First-principles data

1. β-Si3N4(0001) surface with 6.0 NH2/nm² and 6.0 NH/nm², reaction N-H* + TaCl5 → N-TaCl4* + HCl (first ligand exchange), 1.50 nm² supercell: r2SCAN+rVV10 (remark: not checked against measurements; other bonds change too) energy of reaction between isolated reactants and isolated products -0.95 eV
2. [Sn(C2H3O2)2(OH)2(H2O)2](aq), octahedral, singlet, ligand bound by 2 carboxyl O; ligand, in any protonation state: acetate: ωB97M-V/SMD//B3LYP-D4 with 12 explicit outer waters total IAO charge on the outer water molecules -0.04 e
3. gas-phase proton-transfer reaction TaBr5 + CH3SH → Ta(CH3S)Br4 + HBr: r2SCAN-D4//ωB97X-D3(BJ) (remark: the same calculation in ωB97M-V missed its lab check on activation energies; the saddle lies below the separated products) singlet TS enthalpy relative to isolated reactants (T = 298 K) 9.3 kJ/mol
4. Ru in P63/mmc, solute Mn on the (0001) surface, unreconstructed, with the A step (close-packed, with a square microfacet), on the vicinal (01-19) surface with terraces 10.5 Å wide on average, between A and B steps in turn, one Mn per 8.1 Å of step, with Mn attached to the step as an adatom: DFT-PBEsol (remark: converged only to about 0.04 eV) WF shift vs. the pristine surface -0.07 eV
5. bixbyite In2O3, N_{O}–Zn_{In} complex, charge +3, spin 1/2, on the In site with 6 O at a mean 2.19 Å, about C1 symmetry, nucleus: In with 5 O at 2.07 to 2.17 Å, 3.69 Å from the atom with the most spin: hybrid DFT (HSE06) (remark: the isotropic part lacks core polarization) A(¹¹⁵In) principal value (smallest in magnitude) -5.54 MHz, indium-115 hyperfine tensor eigenvalue with the second-largest absolute value -6.66 MHz, largest-magnitude principal component of the indium-115 hyperfine interaction -6.98 MHz
6. zinc-blende GeSi in No. 216, P_{i} center, ordered model, q = -1, n_def = 1×10²⁰ cm⁻³, without phonon-carrier scattering: r2SCAN + T-matrix and Boltzmann transport (remark: this method missed its lab check on dopants that give free carriers; the real, disordered material conducts heat much less well) 300 K lattice thermal conductivity with phonon MFPs boundary-limited to 20 nm 7.21 W/(m·K), 300 K lattice thermal conductivity with phonon MFPs boundary-limited to 100 nm 13.6 W/(m·K), 300 K lattice thermal conductivity with phonon MFPs boundary-limited to 1000 nm 20.0 W/(m·K)
7. diffusion of tin along the Σ3 (112)[1-10] symmetrical tilt grain boundary in face-centered cubic rhodium: DFT-PBEsol (remark: the same calculation in r2SCAN missed its lab check) excess energy of Sn on a substitutional site over the most favorable Sn configuration there 0.00 eV, energy of the Sn_Rh–v_Rh pair above the most favourable Sn configuration there 1.17 eV, E(Sn interstitial or interstitialcy) − E(most stable Sn state there) 2.85 eV
8. InAl3As4 in No. 215, La_{In} center, alloy with ordered site occupancies: r2SCAN with HSE06 band edges (remark: a charge may not be stable) maximum stable charge state 1 e, q_min (lowest stable charge state) 0.00 e
9. a free-standing (011) film of 8 cation layers cut from polar orthorhombic (Pca21) Hf0.5Zr0.5O2, polar axis c, Hf and Zr in alternate planes, at -1.5% biaxial strain, bare: LDA on r2SCAN+rVV10 geometries (remark: not checked against measurements; includes the effect of the field from its faces' net charge; it may have no barrier to the lower form; only metastable) slab excess energy over the equally strained bulk, divided by the combined area of both faces 1.940 J m⁻², ΔE vs. unstrained bulk m-phase (P21/c) 590.8 meV per cation
10. isolated Ir adatom on Al(111) under 3% biaxial tensile strain: transition-state theory on RPBE (remark: not checked against measurements; the adatom is metastable, as it's lower once it enters or rearranges the surface; it's partly embedded in the top layer; the prefactor is assumed, and may be tenfold off; only a scale, as the barrier is under 3 kT) k_ex per path, adatom ↔ surface atom (T = 25 °C) 4e+12 s⁻¹, k_ex per path, adatom ↔ surface atom (T = 100 °C) 5.5e+12 s⁻¹, k_ex per path, adatom ↔ surface atom (T = 250 °C) 8.5e+12 s⁻¹, k_ex per path, adatom ↔ surface atom (T = 400 °C) 1.2e+13 s⁻¹
11. Cu in No. 225, Ir_Cu-N_i pair, supercell of 108 sites, pair distance 1.95 Å, 4 shared host neighbours, N with 5 neighbouring Cu: DFT (r2SCAN) (remark: not checked against measurements; may not be converged with the k-mesh) E_bind (> 0 attractive, < 0 repulsive) -0.022 eV
12. amorphous Ga-Zn oxide (Ga:Zn = 2:1), Zn atom (bonded to 4 O; to 5 O without the defect; 3.87 Å from the defect) at interstitial H (charge -1; as a hydroxyl; nearest metals Ga at 2.2 Å, Ga at 2.2 Å, Zn at 2.4 Å, Ga at 2.9 Å and Ga at 3.1 Å): HSE06 on r2SCAN geometries (remark: such values missed their lab check; a learned potential made the glass; metals trap two of the electrons) ⁶⁷Zn NQCC (C_Q) 17.1 MHz
13. gas-phase proton-transfer reaction ReF6 + HI → ReF5I + HF: r2SCAN-D4//ωB97X-D3(BJ) (remark: the same calculation in ωB97M-V missed its lab check on activation energies; strong spin-orbit coupling is left out) ΔH‡(298 K) relative to separated reactants on the doublet surface 97.5 kJ/mol
14. threefold-coordinated Ge atom with three O neighbors and a dangling bond in the vicinity of the nitrided-GeO2/Ge(001) interface, 5.1 Å into the amorphous GeO2 from interface 1, total charge 0, reaction: Ge• + HF → Ge-F + H: r2SCAN + transition-state theory with a kT/h prefactor (remark: one path at one site in one model; the released atom ends up bonded, not free; not checked against measurements) log10 of the ZPE-corrected forward rate constant in s⁻¹ at 125 °C -5.2, log10 of the ZPE-corrected forward rate constant in s⁻¹ at 400 °C 2.4, log10 of the ZPE-corrected reverse rate constant in s⁻¹ at 125 °C -7.5, log10 of the ZPE-corrected reverse rate constant in s⁻¹ at 400 °C 1.0
15. Ta5N6 in No. 193, interstitial O (O_{i}) diffusion, along [001], the fastest diffusion direction: PBEsol + harmonic transition-state theory on rescaled r2SCAN geometries and vibrations (remark: not checked against measurements; the real crystal is probably full of vacancies, unlike this ideal one; a lower path may have been missed; most of the impurity would be trapped at vacancies, so a measured diffusivity would be lower) log₁₀ D (D in m²/s) at 100 °C -30.1, log₁₀ D (D in m²/s) at 400 °C -19.3, log₁₀ D (D in m²/s) at 800 °C -14.3, apparent activation energy of the diffusion coefficient at 400 °C 1.79 eV, log10 of the diffusion pre-exponential factor D_0 (m²/s) at 400 °C -5.9
16. m-phase HfO2(001) on an amorphous SiO2 layer, Hf atom (bonded to 6 O at 2.03 to 2.15 Å; 2.3 Å from the defect's centre; 6.2 Å into the monoclinic HfO2 from the other interface) at an O vacancy (charge +2; 5.9 Å into the monoclinic HfO2 from the interface) in a stack: PBEsol ΔSCF on HSE06 geometries (remark: atoms' shifts narrowly missed their lab check; one small model of the interface; the frozen core made Hf's shifts 21% too large in test molecules) Hf 4f core-level shift relative to the mean binding energy inside the defect-free monoclinic HfO2 0.44 eV, Hf 4f initial-state BE shift relative to the average for atoms inside pristine monoclinic HfO2 0.43 eV, Hf 4f ΔBE, final-state part (ref. mean line inside defect-free m-HfO2) 0.01 eV
17. alpha-Al2O3 in No. 167, C_{Al}–Ge_{Al} complex, lowest formation energy configuration for each q: DD-r2SCAN (remark: the supercell may bias an open shell's anisotropy; not checked against measurements) formation energy shift per percent of tensile biaxial (001) strain, q = +1, at E_F = E_V 230 meV/%, slope of defect formation energy vs. tensile strain, uniaxial stress along [100], charge +1, Fermi level at the valence band edge 81 meV/%
18. Ni3Al in No. 221, P_{i} center, ground-state site, P–Ni coordination number 6, phosphorus uptake from PH3 with H2 evolution: r2SCAN+rVV10 on rescaled r2SCAN geometries (remark: not checked against measurements; run without spin, though r2SCAN would give the crystal moments) solution energy without ZPE correction 0.33 eV, impurity solution energy after r2SCAN zero-point correction 0.18 eV
19. interstitial O near the interface of amorphous HfO2 on amorphous InGa3Zn2O8, 1.1 Å into the amorphous InGa3Zn2O8 from interface 1, bonded to 1 Hf + 1 O at charge +2, bonded to 1 Ga + 1 Hf + 1 In at charge -2: hybrid DFT (HSE06) (remark: one site in one model; this method missed its lab check) trap energy E_T − E_V for the +1/0 transition, with respect to the a-HfO2 valence band 0.88 eV, thermodynamic transition level (+1/0), energy below the conduction band minimum of amorphous HfO2 4.68 eV
20. amorphous phase of In-Ga-Zn-O with 2:3:1 cation stoichiometry, O atom (bonded to 3 In and 1 Ga; 2.34 Å from the defect) at an O vacancy (charge 0; the missing O was bonded to 2 In and 1 Ga; nearest metals Ga at 1.5 Å, In at 2.4 Å, In at 2.5 Å, Zn at 2.9 Å and Ga at 2.9 Å): DFT (r2SCAN) (remark: not checked against measurements; a learned potential made the glass; with the core hole its sign may differ) initial-state O 1s core-level shift (CLS) from the mean O binding energy in the defect-free film -0.11 eV, O 1s binding energy shift in the initial-state approximation, relative to the same atom without the defect 0.14 eV
21. bare rutile TiO2(110), reaction Ti* + 2 Zn(CH3)2(g) → [2 Zn in Ti's place]* + Ti(CH3)4(g) at a top Ti atom (originally bonded to 5 O), 1.15 nm² cell: rev-vdW-DF2//r2SCAN+rVV10 (remark: not checked against measurements; sensitive to the slab's thickness) energy change of the conversion reaction 3.92 eV
22. clean CoSi2(111) (Si-Co-Si trilayer at the surface) after uptake of 3.6 N/nm², 1.10 nm² supercell: r2SCAN+rVV10 (remark: a rebuilt layer, which a real surface needn't reach; from a provisional projection; this coverage is unstable against its neighbours, or a lower structure was missed) mean ICOHP of the intact Si–Co back bonds before modification, for surface Si bonded to 1 N of the added atoms -1.95 eV, bond-averaged ICOHP for intact back bonds from surface Si with 1 added N to neighboring Co, after modification -1.65 eV
23. bulkward diffusion of H at ε-TaN(10-11) (N termination), H coverage 1.2 atoms/nm², from the most stable surface site to the most stable subsurface site up to 2.15 Å deep: RPBE on rescaled rev-vdW-DF2 geometries (remark: not checked against measurements) overall activation barrier E_a (not ZPE-corrected) 1.37 eV
24. a-InGaO (In:Ga = 2:1), In atom (with a share of the trapped electrons; neighbours O at 2.05, 2.25 and 2.35 Å; H at 2.23 Å; nearest metal In at 2.91 Å; 1.71 Å from the defect) at an O vacancy with one H 2.6 Å away (charge -1; as H on metal; the missing O was bonded to 3 In and 1 Ga; the metals nearest to the vacant site are In at 1.7 Å, Ga at 2.2 Å, In at 2.2 Å, Ga at 2.5 Å and Ga at 3.5 Å): DFT (r2SCAN) (remark: not checked against measurements; a learned potential made the glass; metals trap two of the electrons, and in HSE06 such forms are almost never as stable as charge +1; without the cell's charged background, about 0.2 eV higher per unit of positive charge; with the core hole its sign may differ) initial-state In 1s core-level shift (CLS) from the mean In binding energy in the defect-free film 0.55 eV, In 1s binding energy shift in the initial-state approximation, relative to the same atom without the defect 0.81 eV
25. 4H-SiC in No. 186, S_{C}–V_{C} complex, lowest formation energy configuration for each q: DFT (r2SCAN) (remark: its two charges lie on unlike sites or axes; not checked against measurements) (0/+) charge transition level above the VBM 1.33 eV, pressure coefficient of the (+1/0) transition level relative to the valence band maximum 5 meV/GPa, d(E_C − E_T)/dp, +1/0 level -3 meV/GPa
26. zinc-blende GaAs in F-43m, Co on Ga's site, charge -1, spin 3/2, about Td symmetry, nucleus: Ga with 4 As at 2.45 to 2.46 Å, 6.94 Å from the atom with the most spin, mean of 12 alike: PBEsol on HSE06 geometries net spin within the atom's Voronoi cell 0.000 electrons
27. MgO, Ga_{Mg}–H_{i} complex, lowest formation energy configuration for each q: DD-r2SCAN (remark: the pair may not be bound; not checked against measurements) (0/2+) charge transition level above the VBM 5.34 eV, pressure coefficient of the (+2/0) transition level relative to the valence band maximum 19 meV/GPa, d(E_C − E_T)/dp, +2/0 level 46 meV/GPa
28. the reaction Ir(EtCp)(chd)* + O* → Ir(cyclo[C(CH2CH2)CHCHCHCH])(chd)* + OH* on Ir(100), chd: 1,3-cyclohexadiene: harmonic transition-state theory on r2SCAN+rVV10//rev-vdW-DF2 (remark: the same calculation in rev-vdW-DF2 missed its lab check on barriers; an adsorbate's ring lies on the surface, and has nearly left its metal) log₁₀(k_−1/s⁻¹), reverse step, per site with θ = 1 for each reacting adsorbate, T = 300 °C -33.5
29. shorted metal-ferroelectric-metal structure of Pca2_1 Hf0.5Zr0.5O2(001) with Mo(110) as top and bottom electrodes, 8 cation planes thick, ordered alloy, bcc Mo strained to fit the film, single domain, polarization counted from cubic fluorite, with In in place of all the outermost cations and 1/2 O removed for each outermost cation at its top interface, at the bottom electrode: LDA on r2SCAN+rVV10 geometries (remark: the same calculation in r2SCAN+rVV10 missed its lab check; an interface reacted; includes any change in the interface's bonding) switching-induced shift of the electron injection barrier (P away from minus toward the electrode) 0.29 eV
30. beta-Ga2O3 in No. 12, Au_{Ga} center, net charge +1, electron spin 1/2, host Ga site with 6 bonds to O averaging 2.00 Å, symmetry close to C1: r2SCAN on HSE06 geometries net unpaired spin on all gold atoms combined 0.39 electrons, net unpaired spin on all gallium atoms combined 0.00 electrons, net unpaired spin on all oxygen atoms combined 0.61 electrons
31. reaction Ti(HN(CH3)2)(N(CH3)2)Cp(NH)* → Ti(N(CH3)2)Cp(NH)* + HN(CH3)2* on N/Ti-terminated TiN(100): RPBE//rev-vdW-DF2 (remark: this method puts whole depositions too far uphill) reaction energy for separately adsorbed reactants and products -1.57 eV
32. monoclinic HfO2 in No. 14, F_{O}–Sc_{Hf} complex, charge +1, spin 1/2, on the O site with 3 Hf at a mean 2.08 Å, about C1 symmetry, nucleus: O with 3 Hf at 2.05 to 2.12 Å, 2.72 Å from the atom with the most spin: PBEsol on HSE06 geometries a_iso(¹⁷O) -3.18 MHz, A_dip(¹⁷O) (A∥ = A_iso + 2A_dip) -11.1 MHz, ¹⁷O quadrupole coupling constant 0.92 MHz, net spin within the atom's Voronoi cell 0.070 electrons